Computed values

trigonal Na2H [#164], neutral point defect H(i), supercell size: 27 atoms by r2SCAN -> near-Fermi-level density of states (DOS, window half-width ≈ 0.4 eV) 0.164 states/eV per atom
orthorhombic Hf3Zr [#25] by WC -> near-Fermi-level density of states (DOS, window half-width ≈ 0.4 eV) 0.933 states/eV per atom
monoclinic Co2NiSi6 [#12] by optB88-vdW -> near-Fermi-level density of states (DOS, window half-width ≈ 0.4 eV) 0.249 states/eV per atom
BaSr4 [R-3m], neutral Sr vacancy (next to 3 Ba and 9 Sr), 35-atom cell by optB88-vdW -> near-Fermi-level density of states (DOS, window half-width ≈ 0.4 eV) 1.339 states/eV per atom
tetragonal LaIrSi3 [#107] by rSCAN -> near-Fermi-level density of states (DOS, window half-width ≈ 0.4 eV) 0.297 states/eV per atom
trigonal In6N5P [#156], point defect Sn(In) (site 1 of 6), doped with 16.7% tin by PBEsol (remark: doubtful) -> near-Fermi-level density of states (DOS, window half-width ≈ 0.4 eV) 0.184 states/eV per atom
rhombohedral Bi [#166], point defect Pb(Bi), doped with 12.5% lead by PBEsol -> near-Fermi-level density of states (DOS, window half-width ≈ 0.4 eV) 0.455 states/eV per atom
Al4B4N7As [Pm], C substituting for N (site 2 of 7), 14.3% C by rVV10 -> near-Fermi-level density of states (DOS, window half-width ≈ 0.4 eV) 0.032 states/eV per atom
tetragonal RbWN2F [#123] by PBE -> near-Fermi-level density of states (DOS, window half-width ≈ 0.4 eV) 0.353 states/eV per atom
cubic TaNbCr4 [#216] by PBEsol -> near-Fermi-level density of states (DOS, window half-width ≈ 0.4 eV) 0.970 states/eV per atom
WC-type NbN, -0.5% biaxial strain in the (0001) plane by PBEsol -> near-Fermi-level density of states (DOS, window half-width ≈ 0.4 eV) 0.132 states/eV per atom
Sn2GePb [C2] by WC -> near-Fermi-level density of states (DOS, window half-width ≈ 0.4 eV) 0.200 states/eV per atom
Ca2Pd3Ge [R-3m], neutral Ge vacancy, 24-atom cell by SCAN -> near-Fermi-level density of states (DOS, window half-width ≈ 0.4 eV) 0.364 states/eV per atom
C49 ZrSi2, point defect Zn(Si) (next to 4 Si and 4 Zr), +1.2% (001) epitaxial strain, dopant fraction 1/20 by PBE -> near-Fermi-level density of states (DOS, window half-width ≈ 0.4 eV) 0.230 states/eV per atom
hexagonal ReB2, point defect Ti(Re), 1 of 8 replaced by r²SCAN+SOC -> near-Fermi-level density of states (DOS, window half-width ≈ 0.4 eV) 0.213 states/eV per atom
Fe2P-type Pt2Ge by LDA -> near-Fermi-level density of states (DOS, window half-width ≈ 0.4 eV) 0.235 states/eV per atom